Calculated properties

C4 Hf1 Nb2 Sc1 (space group R3m) was studied in r2SCAN meta-GGA, where its interband ε2 (0.5 eV) equals 37, its interband ε2 (0.75 eV) equals 31, its interband ε2 (1 eV) equals 20, its interband ε2 (1.25 eV) equals 15, its interband ε2 (1.5 eV) equals 15 and its interband ε2 (2 eV) equals 16.
Ag1 Au3 Sr4 (space group Pmm2) was studied in r2SCAN meta-GGA, where its interband ε2 (0.5 eV) equals 18, its interband ε2 (0.75 eV) equals 35, its interband ε2 (1 eV) equals 28, its interband ε2 (1.25 eV) equals 17, its interband ε2 (1.5 eV) equals 12 and its interband ε2 (2 eV) equals 7.1.